Relaxed structures from a DFT study of Be on Pt's site at the top of the slip by 1/6[11-2] on (111) in Pt (Fm-3m)

They can include metastable forms and reference structures, such as a clean host or a free molecule. Learned potentials proposed many of the starting structures, and made any amorphous part.

A guest at one site (BePt119), relaxed in r2SCAN with the slip held:
120
Lattice="8.3613 -4.8274 0 0 9.6548 0 -0.1672 1.5126 22.8473" pbc="T T T"
Pt 5.571 -1.609 1.09
Pt 1.396 0.806 1.108
Pt 4.179 0.806 1.108
Pt 6.966 0.805 1.094
Pt 0.001 3.217 1.101
Pt 2.787 3.216 1.113
Pt 5.574 3.218 1.103
Pt 1.392 5.631 1.093
Pt 4.18 5.63 1.093
Pt 6.97 5.633 1.093
Pt 0.002 8.047 1.092
Pt 2.787 8.047 1.094
Pt 4.179 -0.802 3.383
Pt 6.969 -0.807 3.365
Pt 0.005 1.609 3.386
Pt 2.788 1.609 3.415
Pt 5.57 1.609 3.388
Pt 1.395 4.02 3.387
Pt 4.178 4.02 3.389
Pt 6.966 4.023 3.369
Pt -0.001 6.437 3.368
Pt 2.786 6.439 3.363
Pt 5.574 6.436 3.367
Pt 1.397 8.854 3.384
Pt 6.962 -2.41 5.645
Pt 6.973 2.419 5.649
Pt -0.009 4.828 5.646
Pt 5.582 4.829 5.649
Pt 1.394 7.234 5.644
Pt 4.177 7.233 5.643
Pt 2.788 0.002 5.698
Pt 5.568 0.002 5.653
Pt 1.395 2.414 5.699
Pt 4.182 2.415 5.701
Pt 2.786 4.822 5.654
Pt 0.008 9.659 5.655
Pt 5.545 -1.602 7.916
Pt 6.938 0.825 7.922
Pt -0.031 3.232 7.923
Pt 5.606 3.237 7.93
Pt 1.383 5.603 7.918
Pt 4.188 5.601 7.921
Pt 6.997 5.65 7.922
Pt 2.784 8.01 7.919
Pt 0.027 8.057 7.921
Pt 1.433 0.824 8.006
Pt 4.148 0.823 8
Pt 2.789 3.186 7.993
Be 2.853 1.727 10.102
Pt 4.127 -0.781 10.203
Pt 6.951 -0.799 10.204
Pt 0.074 1.612 10.218
Pt 5.488 1.607 10.226
Pt 1.402 3.953 10.209
Pt 4.151 3.951 10.227
Pt 6.976 4.027 10.211
Pt -0.009 6.429 10.201
Pt 2.784 6.404 10.205
Pt 5.578 6.434 10.199
Pt 1.432 8.881 10.215
Pt 3.997 0.735 12.442
Pt 5.38 -1.691 12.528
Pt 8.176 -1.706 12.536
Pt 1.234 0.708 12.506
Pt 6.794 0.715 12.536
Pt 2.636 3.094 12.454
Pt 8.21 3.119 12.537
Pt 1.223 5.505 12.531
Pt 4.016 5.529 12.54
Pt 6.805 5.552 12.537
Pt 2.613 7.933 12.534
Pt 5.437 3.139 12.55
Pt 8.201 -3.313 14.832
Pt 4.008 -0.893 14.819
Pt 6.797 -0.902 14.833
Pt 2.628 1.515 14.79
Pt 5.401 1.512 14.825
Pt 8.192 1.509 14.84
Pt 1.231 3.917 14.826
Pt 4.01 3.923 14.83
Pt 6.804 3.929 14.844
Pt 2.616 6.337 14.836
Pt 5.404 6.342 14.84
Pt 1.23 8.758 14.83
Pt 6.803 -2.511 17.108
Pt 2.622 -0.093 17.091
Pt 5.405 -0.099 17.099
Pt 8.193 -0.097 17.111
Pt 1.231 2.318 17.097
Pt 4.012 2.317 17.096
Pt 6.798 2.316 17.112
Pt 2.619 4.731 17.107
Pt 5.407 4.731 17.116
Pt 8.196 4.731 17.105
Pt 1.225 7.145 17.108
Pt 4.013 7.144 17.108
Pt 5.407 -1.706 19.38
Pt 8.197 -1.705 19.386
Pt 1.23 0.709 19.376
Pt 4.011 0.708 19.374
Pt 6.796 0.707 19.383
Pt 2.62 3.122 19.385
Pt 5.404 3.122 19.387
Pt 8.194 3.122 19.383
Pt 1.226 5.535 19.388
Pt 4.013 5.535 19.389
Pt 6.804 5.536 19.386
Pt 2.62 7.948 19.379
Pt 8.197 -3.314 21.662
Pt 4.013 -0.901 21.655
Pt 6.801 -0.901 21.661
Pt 2.621 1.513 21.667
Pt 5.404 1.513 21.661
Pt 8.193 1.512 21.663
Pt 1.227 3.927 21.673
Pt 4.013 3.927 21.673
Pt 6.8 3.927 21.664
Pt 2.619 6.339 21.667
Pt 5.408 6.34 21.663
Pt 1.226 8.754 21.656

A guest at one site (BePt119), relaxed in r2SCAN with the slip held:
120
Lattice="8.3613 -4.8274 0 0 9.6548 0 -0.1672 1.5126 22.8473" pbc="T T T"
Pt 5.572 -1.608 1.093
Pt 1.396 0.806 1.109
Pt 4.18 0.806 1.108
Pt 6.967 0.806 1.096
Pt 0 3.218 1.104
Pt 2.787 3.216 1.113
Pt 5.574 3.219 1.104
Pt 1.393 5.63 1.097
Pt 4.18 5.631 1.096
Pt 6.969 5.633 1.096
Pt 0.002 8.046 1.096
Pt 2.787 8.045 1.099
Pt 4.179 -0.803 3.383
Pt 6.969 -0.805 3.369
Pt 0.005 1.609 3.386
Pt 2.789 1.609 3.411
Pt 5.57 1.61 3.386
Pt 1.394 4.019 3.387
Pt 4.179 4.019 3.389
Pt 6.967 4.024 3.371
Pt -0.001 6.438 3.371
Pt 2.786 6.436 3.37
Pt 5.574 6.436 3.37
Pt 1.397 8.854 3.385
Pt 6.964 -2.411 5.647
Pt 6.971 2.419 5.649
Pt -0.007 4.829 5.649
Pt 1.393 7.236 5.648
Pt 4.178 7.234 5.647
Pt 2.79 0.002 5.691
Pt 5.571 0 5.65
Pt 1.397 2.415 5.693
Pt 4.181 2.414 5.699
Pt 2.786 4.823 5.655
Pt 5.579 4.828 5.651
Pt 0.005 9.658 5.654
Pt 5.543 -1.601 7.918
Pt 6.944 0.819 7.921
Pt -0.024 3.229 7.92
Pt 5.601 3.235 7.929
Pt 1.385 5.6 7.921
Pt 4.18 5.604 7.924
Pt 6.987 5.65 7.923
Pt 2.783 8.019 7.919
Pt 0.025 8.055 7.924
Pt 1.432 0.826 7.982
Pt 4.153 0.83 7.99
Pt 2.796 3.18 7.992
Pt 6.97 -0.804 10.204
Pt 4.158 -0.728 10.196
Pt 0.084 1.635 10.209
Pt 5.549 1.633 10.215
Pt 1.446 3.957 10.202
Pt 4.186 3.977 10.218
Pt 7.011 4.047 10.209
Pt 0.018 6.432 10.204
Pt 2.788 6.434 10.207
Pt 5.576 6.451 10.205
Pt 1.468 8.915 10.208
Be 2.553 1.498 10.567
Pt 5.378 -1.687 12.529
Pt 8.173 -1.703 12.542
Pt 1.221 0.703 12.526
Pt 4.007 0.736 12.452
Pt 6.797 0.715 12.537
Pt 2.641 3.106 12.463
Pt 5.437 3.138 12.543
Pt 8.209 3.112 12.537
Pt 1.227 5.502 12.533
Pt 4.02 5.53 12.539
Pt 6.801 5.552 12.538
Pt 2.614 7.929 12.54
Pt 8.199 -3.311 14.84
Pt 4.007 -0.894 14.828
Pt 6.795 -0.9 14.837
Pt 2.629 1.516 14.807
Pt 5.401 1.515 14.828
Pt 8.193 1.509 14.842
Pt 1.23 3.917 14.833
Pt 4.013 3.922 14.832
Pt 6.805 3.93 14.843
Pt 2.617 6.334 14.84
Pt 5.404 6.343 14.843
Pt 1.23 8.755 14.838
Pt 6.8 -2.51 17.114
Pt 2.621 -0.095 17.101
Pt 5.405 -0.097 17.103
Pt 8.192 -0.096 17.116
Pt 1.229 2.318 17.105
Pt 4.013 2.317 17.102
Pt 6.8 2.318 17.115
Pt 2.62 4.73 17.11
Pt 5.408 4.732 17.119
Pt 8.196 4.731 17.11
Pt 1.226 7.143 17.114
Pt 4.012 7.142 17.114
Pt 5.406 -1.705 19.385
Pt 8.196 -1.705 19.39
Pt 1.229 0.709 19.383
Pt 4.011 0.709 19.38
Pt 6.797 0.708 19.386
Pt 2.62 3.122 19.387
Pt 5.405 3.122 19.39
Pt 8.195 3.122 19.387
Pt 1.226 5.534 19.392
Pt 4.013 5.534 19.392
Pt 6.804 5.537 19.39
Pt 2.62 7.948 19.385
Pt 8.196 -3.315 21.666
Pt 4.013 -0.9 21.66
Pt 6.801 -0.901 21.665
Pt 2.62 1.513 21.671
Pt 5.406 1.513 21.663
Pt 8.194 1.511 21.666
Pt 1.227 3.926 21.676
Pt 4.013 3.927 21.674
Pt 6.8 3.927 21.666
Pt 2.62 6.339 21.669
Pt 5.407 6.34 21.667
Pt 1.226 8.754 21.662

A guest at one site (BePt119), relaxed in r2SCAN with the slip held:
120
Lattice="8.3613 -4.8274 0 0 9.6548 0 -0.1672 1.5126 22.8473" pbc="T T T"
Pt 5.577 -1.61 1.081
Pt 1.393 0.804 1.117
Pt 4.177 0.804 1.095
Pt 6.968 0.805 1.084
Pt 0.003 3.214 1.097
Pt 2.785 3.214 1.097
Pt 5.571 3.217 1.081
Pt 1.394 5.633 1.082
Pt 4.18 5.633 1.084
Pt 6.971 5.632 1.096
Pt 0.002 8.049 1.094
Pt 2.785 8.05 1.093
Pt 4.178 -0.802 3.368
Pt 6.961 -0.802 3.365
Pt 0.001 1.608 3.406
Pt 2.787 1.609 3.406
Pt 5.579 1.614 3.364
Pt 1.393 4.018 3.372
Pt 4.187 4.026 3.364
Pt 6.971 4.025 3.367
Pt 0.001 6.43 3.364
Pt 2.786 6.43 3.364
Pt 5.569 6.442 3.364
Pt 1.393 8.85 3.404
Pt 6.943 -2.399 5.64
Pt 5.545 0.024 5.645
Pt 4.206 2.429 5.639
Pt 7.001 2.428 5.643
Pt -0.005 4.793 5.646
Pt 2.793 4.791 5.646
Pt 5.604 4.848 5.643
Pt 1.394 7.212 5.638
Pt 4.149 7.254 5.643
Pt 2.747 0.022 5.699
Pt 1.392 2.366 5.705
Pt 0.039 9.678 5.705
Pt 5.561 -1.605 7.893
Pt 4.105 0.804 7.901
Pt 6.961 0.801 7.89
Pt 0.019 3.161 7.898
Pt 2.747 3.159 7.903
Pt 5.571 3.217 7.894
Pt 1.39 5.623 7.893
Pt 4.175 5.631 7.89
Pt 7.021 5.631 7.896
Pt 0.023 8.095 7.895
Pt 2.745 8.095 7.895
Be 1.488 0.835 8.124
Pt 0.031 1.585 10.124
Pt 1.387 8.886 10.126
Pt 4.202 -0.822 10.191
Pt 6.995 -0.825 10.177
Pt 2.786 1.609 10.152
Pt 5.56 1.585 10.175
Pt 1.389 4.05 10.193
Pt 4.152 4.026 10.177
Pt 6.942 4.007 10.191
Pt 5.592 6.415 10.174
Pt -0.012 6.461 10.175
Pt 2.782 6.471 10.176
Pt 5.405 -1.702 12.523
Pt 8.194 -1.705 12.522
Pt 1.218 0.704 12.495
Pt 4.009 0.71 12.517
Pt 6.804 0.71 12.518
Pt 2.618 3.114 12.52
Pt 5.411 3.123 12.516
Pt 8.2 3.12 12.522
Pt 1.23 5.532 12.525
Pt 4.014 5.534 12.518
Pt 6.799 5.54 12.522
Pt 2.621 7.95 12.52
Pt 8.197 -3.316 14.821
Pt 4.015 -0.9 14.828
Pt 6.804 -0.902 14.827
Pt 2.615 1.51 14.821
Pt 5.403 1.511 14.821
Pt 8.195 1.514 14.825
Pt 1.227 3.928 14.833
Pt 4.01 3.924 14.823
Pt 6.798 3.925 14.824
Pt 2.622 6.343 14.826
Pt 5.41 6.341 14.824
Pt 1.226 8.756 14.819
Pt 6.803 -2.51 17.102
Pt 2.618 -0.096 17.096
Pt 5.407 -0.097 17.097
Pt 8.194 -0.095 17.104
Pt 1.226 2.318 17.102
Pt 4.011 2.318 17.099
Pt 6.798 2.316 17.095
Pt 2.621 4.732 17.102
Pt 5.407 4.73 17.097
Pt 8.194 4.73 17.096
Pt 1.226 7.144 17.097
Pt 4.016 7.143 17.098
Pt 5.407 -1.706 19.375
Pt 8.195 -1.706 19.384
Pt 1.226 0.708 19.378
Pt 4.012 0.709 19.373
Pt 6.799 0.707 19.374
Pt 2.62 3.122 19.383
Pt 5.407 3.121 19.374
Pt 8.194 3.121 19.371
Pt 1.227 5.535 19.378
Pt 4.015 5.536 19.373
Pt 6.802 5.535 19.375
Pt 2.619 7.95 19.371
Pt 8.195 -3.315 21.663
Pt 4.012 -0.9 21.651
Pt 6.801 -0.901 21.659
Pt 2.619 1.513 21.663
Pt 5.406 1.514 21.652
Pt 8.193 1.512 21.653
Pt 1.227 3.924 21.665
Pt 4.013 3.927 21.658
Pt 6.802 3.926 21.651
Pt 2.62 6.34 21.653
Pt 5.408 6.341 21.653
Pt 1.226 8.753 21.655

A guest at one site (BePt119), relaxed in r2SCAN with the slip held:
120
Lattice="8.3613 -4.8274 0 0 9.6548 0 -0.1672 1.5126 22.8473" pbc="T T T"
Pt 5.57 -1.604 1.099
Pt 1.393 0.804 1.137
Pt 4.179 0.807 1.1
Pt 6.962 0.806 1.099
Pt 0.002 3.217 1.141
Pt 2.786 3.218 1.138
Pt 5.578 3.223 1.098
Pt 1.394 5.628 1.106
Pt 4.187 5.635 1.099
Pt 6.969 5.633 1.103
Pt 0 8.038 1.099
Pt 2.786 8.04 1.098
Pt 4.15 -0.792 3.382
Pt 6.943 -0.79 3.377
Pt 0.037 1.63 3.44
Pt 2.751 1.631 3.436
Pt 5.549 1.629 3.383
Pt 1.394 3.978 3.445
Pt 4.206 4.039 3.375
Pt 6.997 4.034 3.384
Pt -0.005 6.403 3.386
Pt 2.792 6.406 3.385
Pt 5.599 6.457 3.385
Pt 1.393 8.821 3.375
Pt 7.032 -2.414 5.64
Pt 5.576 -0.001 5.64
Pt 2.757 0.056 5.635
Pt 4.118 2.415 5.636
Pt 6.966 2.412 5.642
Pt 0.034 4.775 5.641
Pt 2.759 4.781 5.639
Pt 5.574 4.827 5.642
Pt 1.393 7.244 5.641
Pt 4.182 7.244 5.642
Pt 0.028 9.705 5.638
Be 1.386 2.401 5.701
Pt 1.395 0.849 7.829
Pt 0.039 3.197 7.835
Pt 2.75 3.198 7.833
Pt 5.602 -1.631 7.893
Pt 4.207 0.789 7.897
Pt 6.999 0.791 7.894
Pt 5.546 3.196 7.893
Pt 4.149 5.621 7.895
Pt 6.941 5.615 7.9
Pt 1.393 5.663 7.902
Pt -0.007 8.077 7.893
Pt 2.792 8.08 7.891
Pt 4.172 -0.808 10.2
Pt 6.957 -0.802 10.198
Pt 0.006 1.612 10.156
Pt 2.786 1.613 10.155
Pt 5.572 1.609 10.201
Pt 1.396 4.021 10.161
Pt 4.195 4.031 10.197
Pt 6.975 4.023 10.201
Pt -0.006 6.431 10.206
Pt 2.786 6.434 10.204
Pt 5.578 6.442 10.203
Pt 1.39 8.84 10.195
Pt 5.403 -1.702 12.542
Pt 8.193 -1.708 12.522
Pt 1.227 0.709 12.518
Pt 4.009 0.714 12.528
Pt 6.797 0.709 12.546
Pt 2.62 3.12 12.516
Pt 5.409 3.127 12.541
Pt 8.197 3.118 12.544
Pt 1.227 5.527 12.538
Pt 4.016 5.534 12.545
Pt 6.805 5.539 12.535
Pt 2.619 7.946 12.544
Pt 8.197 -3.315 14.834
Pt 4.017 -0.9 14.84
Pt 6.808 -0.903 14.842
Pt 2.618 1.513 14.831
Pt 5.406 1.511 14.841
Pt 8.195 1.513 14.848
Pt 1.227 3.926 14.838
Pt 4.006 3.925 14.84
Pt 6.797 3.926 14.841
Pt 2.619 6.342 14.846
Pt 5.408 6.339 14.843
Pt 1.226 8.757 14.838
Pt 6.803 -2.511 17.113
Pt 2.62 -0.096 17.108
Pt 5.409 -0.098 17.112
Pt 8.196 -0.096 17.122
Pt 1.227 2.317 17.112
Pt 4.011 2.316 17.11
Pt 6.799 2.317 17.115
Pt 2.618 4.732 17.12
Pt 5.405 4.73 17.113
Pt 8.193 4.731 17.109
Pt 1.226 7.146 17.116
Pt 4.015 7.144 17.115
Pt 5.409 -1.705 19.388
Pt 8.196 -1.705 19.397
Pt 1.226 0.709 19.387
Pt 4.011 0.708 19.384
Pt 6.8 0.707 19.394
Pt 2.619 3.123 19.395
Pt 5.405 3.122 19.387
Pt 8.193 3.12 19.388
Pt 1.226 5.534 19.4
Pt 4.014 5.536 19.393
Pt 6.803 5.535 19.386
Pt 2.62 7.949 19.387
Pt 8.197 -3.312 21.674
Pt 4.014 -0.901 21.665
Pt 6.805 -0.901 21.678
Pt 2.617 1.516 21.673
Pt 5.408 1.512 21.661
Pt 8.196 1.509 21.678
Pt 1.226 3.926 21.696
Pt 4.009 3.927 21.675
Pt 6.8 3.926 21.665
Pt 2.618 6.337 21.677
Pt 5.406 6.34 21.662
Pt 1.226 8.755 21.661

A guest at one site (BePt119), relaxed in r2SCAN with the slip held:
120
Lattice="8.3613 -4.8274 0 0 9.6548 0 -0.1672 1.5126 22.8473" pbc="T T T"
Pt 5.544 -1.598 1.106
Pt 8.336 -1.593 1.099
Pt 6.942 0.825 1.107
Pt 5.6 3.234 1.1
Pt 1.388 5.6 1.108
Pt 4.186 5.6 1.109
Pt 6.993 5.652 1.107
Pt 2.787 8.015 1.098
Pt 0.03 8.057 1.106
Pt 1.43 0.826 1.161
Pt 4.144 0.826 1.164
Pt 2.787 3.175 1.168
Pt 4.153 -0.751 3.364
Pt 6.97 -0.804 3.366
Pt 0.065 1.611 3.365
Be 2.771 1.581 3.369
Pt 5.513 1.611 3.366
Pt 1.426 3.976 3.367
Pt 4.151 3.975 3.367
Pt 6.968 4.024 3.367
Pt -0.001 6.439 3.368
Pt 2.788 6.442 3.368
Pt 5.577 6.438 3.368
Pt 1.424 8.904 3.364
Pt 6.997 -2.436 5.623
Pt 2.788 0.044 5.561
Pt 5.602 -0.016 5.629
Pt 1.433 2.391 5.562
Pt 4.142 2.392 5.562
Pt 6.938 2.392 5.623
Pt 0.032 4.815 5.624
Pt 5.541 4.816 5.625
Pt 2.787 4.859 5.631
Pt 1.387 7.276 5.623
Pt 4.187 7.275 5.624
Pt -0.028 9.639 5.63
Pt 5.583 -1.611 7.899
Pt 1.394 0.804 7.86
Pt 4.182 0.805 7.859
Pt 6.974 0.799 7.9
Pt 0.006 3.215 7.896
Pt 2.788 3.218 7.861
Pt 5.568 3.216 7.896
Pt 1.395 5.64 7.901
Pt 4.177 5.641 7.902
Pt 6.961 5.626 7.901
Pt -0.009 8.043 7.9
Pt 2.786 8.052 7.894
Pt 4.174 -0.803 10.192
Pt 6.958 -0.799 10.209
Pt 0.004 1.613 10.193
Pt 2.787 1.609 10.172
Pt 5.571 1.615 10.193
Pt 1.392 4.017 10.196
Pt 4.183 4.019 10.196
Pt 6.977 4.028 10.208
Pt 0.001 6.435 10.203
Pt 2.788 6.426 10.21
Pt 5.574 6.437 10.202
Pt 1.398 8.85 10.192
Pt 5.408 -1.704 12.54
Pt 8.196 -1.707 12.544
Pt 1.227 0.708 12.533
Pt 4.013 0.709 12.531
Pt 6.801 0.709 12.542
Pt 2.62 3.12 12.537
Pt 5.405 3.121 12.544
Pt 8.193 3.122 12.541
Pt 1.227 5.534 12.545
Pt 4.013 5.535 12.546
Pt 6.799 5.536 12.543
Pt 2.62 7.949 12.541
Pt 8.197 -3.316 14.844
Pt 4.014 -0.901 14.841
Pt 6.803 -0.902 14.844
Pt 2.621 1.512 14.844
Pt 5.405 1.511 14.844
Pt 8.193 1.514 14.844
Pt 6.797 3.926 14.845
Pt 2.619 6.342 14.848
Pt 5.407 6.339 14.845
Pt 1.227 8.756 14.84
Pt 1.228 3.927 14.851
Pt 4.011 3.926 14.852
Pt 6.802 -2.51 17.115
Pt 2.62 -0.095 17.116
Pt 5.405 -0.098 17.113
Pt 8.194 -0.096 17.12
Pt 1.228 2.319 17.124
Pt 4.012 2.318 17.125
Pt 6.799 2.317 17.115
Pt 2.62 4.73 17.126
Pt 5.406 4.73 17.121
Pt 8.196 4.731 17.113
Pt 1.225 7.145 17.114
Pt 4.014 7.143 17.115
Pt 5.407 -1.707 19.389
Pt 8.198 -1.705 19.4
Pt 1.229 0.712 19.397
Pt 4.011 0.711 19.398
Pt 6.801 0.707 19.385
Pt 2.62 3.123 19.42
Pt 5.403 3.122 19.401
Pt 8.194 3.122 19.389
Pt 1.228 5.532 19.4
Pt 4.012 5.531 19.402
Pt 6.801 5.534 19.385
Pt 2.62 7.95 19.384
Pt 8.197 -3.313 21.672
Pt 4.013 -0.909 21.667
Pt 6.797 -0.895 21.668
Pt 2.62 1.511 21.707
Pt 5.404 1.514 21.672
Pt 8.188 1.516 21.668
Pt 1.228 3.926 21.708
Pt 4.012 3.925 21.71
Pt 6.804 3.932 21.669
Pt 2.62 6.336 21.674
Pt 5.413 6.343 21.669
Pt 1.227 8.747 21.667

A guest at one site (BePt119), relaxed in r2SCAN with the slip held:
120
Lattice="8.3613 -4.8274 0 0 9.6548 0 -0.1672 1.5126 22.8473" pbc="T T T"
Pt 5.575 -1.61 1.095
Be 1.405 0.822 1.097
Pt 4.117 0.801 1.094
Pt 6.966 0.804 1.095
Pt 0.029 3.167 1.096
Pt 2.755 3.165 1.097
Pt 5.572 3.216 1.095
Pt 1.394 5.631 1.095
Pt 4.182 5.631 1.096
Pt 7.029 5.63 1.094
Pt 0.029 8.095 1.093
Pt 2.757 8.094 1.093
Pt 0.037 1.587 3.295
Pt 2.749 1.586 3.297
Pt 1.392 8.892 3.292
Pt 4.208 -0.821 3.362
Pt 6.999 -0.815 3.356
Pt 5.546 1.588 3.354
Pt 4.149 4.012 3.356
Pt 6.941 4.007 3.36
Pt 1.394 4.055 3.363
Pt 5.602 6.416 3.355
Pt -0.007 6.469 3.354
Pt 2.794 6.47 3.355
Pt 6.974 -2.415 5.632
Pt 2.785 0 5.594
Pt 5.579 -0.005 5.636
Pt 1.394 2.414 5.596
Pt 4.175 2.412 5.631
Pt 6.958 2.411 5.634
Pt 0.002 4.836 5.637
Pt 2.786 4.836 5.638
Pt 5.57 4.822 5.636
Pt 1.393 7.246 5.628
Pt 4.19 7.238 5.636
Pt 0.001 9.655 5.593
Pt 5.574 -1.609 7.912
Pt 1.394 0.805 7.878
Pt 4.175 0.803 7.896
Pt 6.967 0.804 7.908
Pt 0.003 3.216 7.9
Pt 2.784 3.215 7.9
Pt 5.575 3.219 7.912
Pt 1.393 5.632 7.912
Pt 4.182 5.632 7.909
Pt 6.974 5.631 7.897
Pt 0.002 8.049 7.895
Pt 2.785 8.049 7.895
Pt 4.178 -0.803 10.203
Pt 6.967 -0.806 10.213
Pt 0 1.61 10.203
Pt 2.788 1.612 10.201
Pt 5.576 1.609 10.208
Pt 1.395 4.022 10.211
Pt 4.182 4.023 10.212
Pt 6.969 4.022 10.204
Pt 0.001 6.434 10.209
Pt 2.785 6.436 10.209
Pt 5.573 6.437 10.209
Pt 1.393 8.853 10.197
Pt 5.407 -1.705 12.549
Pt 1.226 0.706 12.549
Pt 4.013 0.708 12.544
Pt 5.407 3.123 12.55
Pt 8.195 3.123 12.544
Pt 6.8 5.536 12.546
Pt 2.619 7.95 12.544
Pt 8.195 -1.708 12.555
Pt 6.801 0.709 12.551
Pt 2.619 3.119 12.555
Pt 1.226 5.534 12.554
Pt 4.013 5.536 12.551
Pt 4.013 -0.901 14.849
Pt 5.404 1.514 14.849
Pt 6.801 3.927 14.849
Pt 8.197 -3.315 14.859
Pt 6.803 -0.901 14.856
Pt 2.618 1.511 14.859
Pt 8.193 1.513 14.851
Pt 1.226 3.925 14.864
Pt 4.011 3.926 14.855
Pt 2.621 6.34 14.852
Pt 5.41 6.341 14.851
Pt 1.227 8.753 14.852
Pt 6.805 -2.51 17.132
Pt 2.617 -0.093 17.13
Pt 5.408 -0.098 17.116
Pt 8.196 -0.1 17.134
Pt 4.009 2.317 17.131
Pt 6.8 2.317 17.12
Pt 2.618 4.727 17.134
Pt 5.406 4.73 17.116
Pt 8.197 4.735 17.13
Pt 1.226 7.146 17.117
Pt 4.013 7.144 17.121
Pt 1.226 2.318 17.152
Pt 5.403 -1.701 19.397
Pt 8.195 -1.706 19.438
Pt 1.226 0.708 19.436
Pt 4.01 0.709 19.401
Pt 6.793 0.711 19.397
Pt 2.619 3.121 19.438
Pt 5.411 3.126 19.396
Pt 8.195 3.115 19.396
Pt 1.227 5.532 19.404
Pt 4.021 5.538 19.397
Pt 6.804 5.537 19.401
Pt 2.619 7.942 19.396
Pt 3.984 -0.89 21.681
Pt 6.775 -0.884 21.674
Pt -0.13 1.534 21.74
Pt 2.583 1.532 21.739
Pt 5.38 1.534 21.681
Pt 8.188 1.481 21.682
Pt 1.226 3.884 21.741
Pt 4.038 3.942 21.674
Pt 6.83 3.938 21.68
Pt 2.626 6.307 21.683
Pt 5.434 6.361 21.681
Pt 1.226 8.723 21.673
